Calculated properties

Crystal & Case & Method & Remark & Result \\
\hline
clean NiSi(010) (Pnma setting, b the shortest axis) & Cr atom (in C5CrO5; bonded to 5 C, and to Si and Ni of the surface) of reacted Cr(CO)6 (split into C5CrO5 (on Ni and Si) and CO (on Ni)), 0.89 nm⁻² coverage & r²SCAN ΔSCF on r²SCAN+rVV10 geometries & not checked against measurements; the thin slab distorts; the surface is metastable, as it has a lower form; other products may be lower; less sure for a transition metal in a compound & work-function-corrected Cr 2p3/2 binding energy shift vs. Cr with 6 bonded C neighbours in Cr(CO)6 vapour (Φ of the adsorbate-free surface added) -2.35 eV; initial-state component of the Cr 2p3/2 XPS chemical shift with respect to Cr coordinated by 6 C in gaseous Cr(CO)6, after addition of the adsorbate-free substrate's work function 0.10 eV; core-hole relaxation component of the chromium 2p3/2 binding energy shift relative to Cr bonded to 6 C in an isolated Cr(CO)6 molecule, vacuum-aligned by adding the work function of the adsorbate-free slab -2.45 eV \\
adsorbate-free Si(100) with buckled Si-Si dimers in a p(2×2) arrangement & Cr atom (bonded to 6 C) of intact adsorbed Cr(CO)6, 0.85 nm⁻² coverage & r²SCAN ΔSCF on r²SCAN+rVV10 geometries & not checked against measurements; less sure, as electrons probably drifted into a level that the hole pulls down; less sure for a transition metal in a compound & Cr 2p3/2 core-level shift with respect to Cr bound to 6 C atoms in gaseous Cr(CO)6 -1.52 eV; Cr 2p3/2 BE shift due to final-state effects, referenced to Cr with 6 bonded C neighbors in Cr(CO)6 vapor -1.67 eV \\
Ru(0001) (clean surface) & Cr atom (in C4CrO4; bonded to 4 C, and to 3 Ru of the surface) of reacted Cr(CO)6 (split into C4CrO4 (on Ru) and 2 × CO (on Ru)), 0.99 nm⁻² coverage & PBEsol ΔSCF on r²SCAN+rVV10 geometries & not checked against measurements; other products may be lower; less sure for a transition metal in a compound & work-function-corrected Cr 2p3/2 binding energy shift vs. Cr with 6 bonded C neighbours in Cr(CO)6 vapour (Φ of the adsorbate-free surface added) -2.81 eV \\
bare (110) face of NiAl & Cr atom (bonded to 6 C) of intact adsorbed Cr(CO)6, 1.08 nm⁻² coverage & r²SCAN ΔSCF on r²SCAN+rVV10 geometries & not checked against measurements; at best metastable, as a reacted form is lower; less sure for a transition metal in a compound & work-function-corrected Cr 2p3/2 binding energy shift vs. Cr with 6 bonded C neighbours in Cr(CO)6 vapour (Φ of the adsorbate-free surface added) -1.90 eV; initial-state component of the Cr 2p3/2 XPS chemical shift with respect to Cr coordinated by 6 C in gaseous Cr(CO)6, after addition of the adsorbate-free substrate's work function 0.62 eV; core-hole relaxation component of the chromium 2p3/2 binding energy shift relative to Cr bonded to 6 C in an isolated Cr(CO)6 molecule, vacuum-aligned by adding the work function of the adsorbate-free slab -2.52 eV \\